First-principles data

| crystal | space group | method | result |
|---|---|---|---|
| AgCuAl | I4mm | MACE-MPA-0 (machine-learned potential) | elastic modulus C44 63.01 GPa; ν_VRH 0.394 |
| trigonal Na₂LiCoH₆ | P3̄m1, No. 164 | MACE-MPA-0 (machine-learned potential) | elastic modulus C44 7.23 GPa; ν_VRH 0.282; longitudinal acoustic velocity (polycrystalline average) 5.353 km s⁻¹; speed of sound (shear waves, polycrystal) 2.951 km s⁻¹; θD^el 446.6 K |